r²SCAN predicts that HgPbP14 (#62) has a field gradient Vzz (Hg) of 22.1 ×10²¹ V/m², a field gradient's asymmetry (Hg) of 0.79, a quadrupole coupling size (Hg) of 207 MHz, a highest NQR line (Hg) of 114 MHz and a field gradient's asymmetry (Pb) of 0.13.
r²SCAN predicts that Nb6MoFe (I4/mmm) has a mean spins by Hirshfeld partitioning (Fe) of 2.02 μB.
r²SCAN gives TiTa2O6 (#2) a nearest neighbours (Ta–O) of 1.91 Å and a nearest neighbours (Ti–O) of 1.92 Å.
r²SCAN predicts that 197Au Mössbauer spectroscopy of Ca2PdAu6 (#164) has a quadrupole splitting (Au) of -2.25 mm/s, a field gradient Vzz (Au) of -20.2 ×10²¹ V/m² and a field gradient's asymmetry (Au) of 0.58.
r2SCAN+U gives cobalt(III) phosphate (CoPO4) (#33) a rms displacement at 298 K (Co, a) of 0.120 Å, a rms displacement at 298 K (Co, b) of 0.121 Å, a rms displacement at 298 K (Co, c) of 0.133 Å, a rms displacement at 298 K (P, a) of 0.118 Å, a rms displacement at 298 K (P, b) of 0.117 Å and a rms displacement at 298 K (P, c) of 0.123 Å.
r2SCAN+rVV10 with HSE06 band edges predicts that GST124(0001) deposited on Ag2BaSnSe4(010) (remark: this method missed its lab check) has a conduction offset (film less substrate) of -0.34 eV.
r²SCAN gives 193Ir Mössbauer spectroscopy of Mg2IrZn6 (#136) a quadrupole splitting (Ir) of -0.56 mm/s, a field gradient Vzz (Ir) of -3.37 ×10²¹ V/m² and a field gradient's asymmetry (Ir) of 0.66.
r2SCAN with HSE06 band edges gives a Ba_La center in Ba2LaTaO6 (#14) (remark: further charges may be stable) a transition level above valence band (0/-1) of 1.08 eV and a transition level below conduction band (0/-1) of 4.02 eV.
r2SCAN+rVV10 predicts that BaRhPtBi2 (#11) has a field gradient Vzz (Pt) of 2.91 ×10²¹ V/m² and a field gradient's asymmetry (Pt) of 0.23.
r2SCAN with HSE06 band edges gives a W_i center in scheelite strontium tungsten oxide (#88) (remark: further charges may be stable) a zero phonon line (electron capture at charge +3) of 3.47 eV, a relaxation energy (electron capture at charge +3) of 0.95 eV, a mean phonon energy (electron capture at charge +3) of 48 meV, a lower bound on the Huang Rhys factor (electron capture at charge +3) of 19.6, a classical barrier to nonradiative capture (electron capture at charge +3) of 1.68 eV and an emission peak if radiative (electron capture at charge +3) of 2.52 eV.
r2SCAN+rVV10 with HSE06 band edges predicts that a Gd_Zr center in zirconium nitride bromide (ZrNBr) (#166) (in the growth environment that most promotes this defect) has a formation energy with Fermi level in mid gap of 0.85 eV.
r²SCAN predicts that La2RhPt3Sb4 (P-4m2) has a field gradient's asymmetry (La) of 0.40.